{"compound": "(210) InTaRu2 surface", "space_group": "Fm-3m, cubic", "method": "r2SCAN+rVV10", "electron work function [eV]": 4.15}
{"compound": "Zr6Na2O6N3", "space_group": "P-31m, trigonal", "method": "r2SCAN", "K0 [GPa]": 117}
{"compound": "ZrCu2SiS5", "space_group": "C2, monoclinic", "method": "r2SCAN", "atomic volume [A^3/atom]": 20.7}
{"compound": "(221) filled β-Mn-type Pt2Mo3N surface", "system": "slab: large", "method": "r2SCAN", "C adsorption energy (r2SCAN) [eV]": 1.32, "O adsorption energy (r2SCAN) [eV]": -1.98, "carbon adsorption energy minus oxygen adsorption energy with the r2SCAN meta-GGA functional [eV]": 3.30}
{"compound": "OsSr2O6", "space_group": "P42/mnm, tetragonal", "method": "r2SCAN", "E_form [eV/atom]": -2.01}
{"compound": "(110) beta-PbO2 surface", "method": "r2SCAN", "E_vac − E_VBM [eV]": 7.79}
{"compound": "MnAc3Si5", "space_group": "Fdd2, orthorhombic", "method": "r2SCAN", "modulus of rigidity [GPa]": 42, "E-modulus [GPa]": 105}
{"compound": "(010) Nb2GeN surface", "space_group": "Cmcm, orthorhombic", "method": "r2SCAN", "surface energy [J/m²]": 0.86}
{"compound": "AlMn9", "space_group": "P4/nmm, tetragonal", "method": "r2SCAN", "K0 [GPa]": 74}
{"compound": "Cu6C5N", "space_group": "P3m1, trigonal", "method": "r2SCAN+rVV10", "net magnetization [μB/atom]": 0.01}
{"compound": "Tl2SrO2", "space_group": "R-3m", "method": "HSE06", "calculated band gap [eV]": 2.43}
{"compound": "Au2Ir4Sc5Na", "space_group": "P4/mmm, tetragonal", "method": "r2SCAN", "density ρ [g/cm^3]": 11.02, "decomposition energy ΔEd (compound minus competing phases) [meV per atom]": 15, "E_coh per atom [eV/atom]": 5.66, "DOS at EF [per eV per atom]": 0.23}
{"compound": "Na2Rb", "space_group": "P6/mmm, hexagonal", "method": "r2SCAN", "net magnetization [μB/atom]": 0.00}
{"compound": "ZnHg2MgS4", "space_group": "I-42m, tetragonal", "system": "face: (0 0 1)", "method": "r2SCAN+rVV10", "relative area of the {001} form in the equilibrium morphology [%]": 20}
{"compound": "Ag2BaSiSeS3", "space_group": "Cm, monoclinic", "method": "r2SCAN+rVV10", "E_form [eV/atom]": -1.03}
{"compound": "(0001) Re4V3N5 surface", "space_group": "P-6m2, hexagonal", "method": "PBEsol", "surface energy [J/m²]": 1.46}
{"compound": "Sr2BiScO6", "space_group": "P21/c", "method": "r2SCANh", "calculated Eg (direct) [eV]": 3.71, "bandgap calculated with spin–orbit coupling (SOC) [eV]": 3.67, "density ρ [g/cm^3]": 6.37, "decomposition energy ΔEd (compound minus competing phases) [meV per atom]": -60}
{"compound": "Si2As2O7", "space_group": "P-1", "method": "r2SCAN+rVV10", "area-normalized exfoliation energy [meV Å⁻²]": 13.8}
{"compound": "(010) MgCuSi2O6 surface", "space_group": "P21/c, monoclinic", "method": "r2SCAN", "surface energy [J/m²]": 1.03}
{"compound": "BeCu24Dy4Na3O32", "space_group": "R3, rhombohedral", "method": "r2SCAN+U", "E_form [eV/atom]": -1.38}
{"compound": "Sn2ZnHgP4", "space_group": "I-4, tetragonal", "method": "r2SCAN+rVV10", "shallow-donor binding energy in the hydrogenic effective-mass approximation [meV]": 3.5, "donor Bohr radius [Å]": 133.3, "total (electronic + ionic) dielectric constant ε0 for screening of a point charge": 15.2}
{"compound": "NbCu2KS4", "space_group": "Ama2, orthorhombic", "method": "HSE06", "atomic volume [A^3/atom]": 24.5}
{"compound": "Sn4Ba4Cs", "space_group": "Pmmn, orthorhombic", "method": "r2SCAN+rVV10", "density ρ [g/cm^3]": 4.70, "decomposition energy ΔEd (compound minus competing phases) [meV per atom]": 28, "E_coh per atom [eV/atom]": 3.36, "DOS at EF [per eV per atom]": 0.38}
{"compound": "NaCa2NTe", "space_group": "Imma", "system": "O on N's site", "method": "a hydrogen-like model (on r2SCAN's band mass)", "remark": "a hydrogen-like estimate", "depth of the impurity donor level below the bottom of the conduction band [eV]": 0.02, "ionisation energy of the defect's deepest level with respect to the closer band edge [eV]": 0.02}
{"compound": "Au3Ca8Si12", "space_group": "P2, monoclinic", "method": "r2SCAN", "density ρ [g/cm^3]": 4.17, "decomposition energy ΔEd (compound minus competing phases) [meV per atom]": 75, "E_coh per atom [eV/atom]": 4.18, "DOS at EF [per eV per atom]": 0.41}
{"compound": "Sn2VTi2C2", "space_group": "P-3m1, trigonal", "method": "r2SCAN", "density ρ [g/cm^3]": 6.61, "decomposition energy ΔEd (compound minus competing phases) [meV per atom]": 99, "E_coh per atom [eV/atom]": 5.67, "DOS at EF [per eV per atom]": 0.48}
{"compound": "(11-20) AlGaSbAs surface", "space_group": "R3m, rhombohedral", "method": "r2SCAN+rVV10", "E_vac − E_VBM [eV]": 5.04}
{"compound": "(111) Al4ScRbCTeSe5 surface", "space_group": "Cm, monoclinic", "method": "r2SCAN", "surface energy [J/m²]": 0.62}
{"compound": "Ti2RbO4F", "space_group": "Pna21, orthorhombic", "method": "HSE06", "atomic volume [A^3/atom]": 16.0}
{"compound": "Ge2SiO6", "space_group": "C2/m, monoclinic", "method": "HSE06", "calculated band gap [eV]": 5.37}
{"compound": "Hf3ScLiTe4Se4", "space_group": "P3m1, trigonal", "system": "Cu interstitial", "method": "r2SCAN+rVV10", "net cell magnetic moment change ΔM for one added Cu atom [μB]": 0.00}
{"compound": "(21-30) wurtzite BP surface", "method": "r2SCAN+rVV10", "surface energy [J/m²]": 1.94}